Calculated properties

We ran DFT-HSE06 on Rb₂FeRuO₆ (R3m) (remark: doubtful) and found that its theoretical band gap is 1.43 eV.
When Au₂AgZn₄ (R3̄m) is calculated with DFT-r2SCAN, the volume is 16.6 Å³ per atom.
We ran DFT-r2SCAN on Ge4SSe2Te (C2/m) and found that its lowest optical phonon at the zone centre (negative if imaginary) is -143.1 cm⁻¹.
We ran GFN1-xTB (tight binding) on anatase TiO₂ (+0.8% axial strain in the [001] direction) and found that its lowest optical phonon at the zone centre (negative if imaginary) is -89.55 cm⁻¹.
When Cu₂VTeS₃ (Cm) (+1.5% biaxial (001) strain at constant perpendicular cell length) is calculated with HISS+SOC, the density of states within about 0.2 eV of the Fermi level is 0.408 states/eV per atom.
When Ca₃S₂Te (P3̄m1) is calculated with PET-OMAD-S+D3(BJ) (machine-learned potential), the bulk modulus is 57 GPa.
We ran DFT-PBEsol on Mg4La2ZnHg3 (Amm2) and found that its density is 7.180 g/cm³, its mean distance to the nearest neighbour is 2.875 Å, its lattice constant a is 6.213 Å, its lattice constant b is 6.219 Å, its lattice constant c is 12.48 Å and its mean distance from Zn to its 5 nearest neighbours is 2.754 Å.
When Fe₃Ag₃O₄ (R3̄m) is calculated with DFT-PBEsol (remark: not the ground state), the energy of formation is -0.14 eV per atom.
When Sc₂BiS (C2/m) is calculated with AM05, the density of states within about 0.4 eV of the Fermi level is 0.646 states/eV per atom.
We ran DFT-PBEsol on YMoGe (P4/nmm) (lattice parameters set to YTaGe values) and found that its mean distance to the nearest neighbour is 2.784 Å and its mean distance from the Mo site to its 8 nearest neighbours is 2.760 Å.
We ran DFT-PBEsol on CaCuGaAl2 (I4mm) and found that its resistivity times mean free path, ρλ (in the basal plane) is 12.69 10⁻¹⁶ Ω m², its resistivity times mean free path, ρλ (along c) is 11.75 10⁻¹⁶ Ω m², its Poisson's ratio (Hill average) is 0.257, its longitudinal speed of sound in a polycrystal is 5.707 km/s, its transverse speed of sound in a polycrystal is 3.263 km/s and its elastic Debye temperature is 410.5 K.
We ran AFQMC on PNS (P3₂) and found that its cohesive energy is 3.867 eV/atom.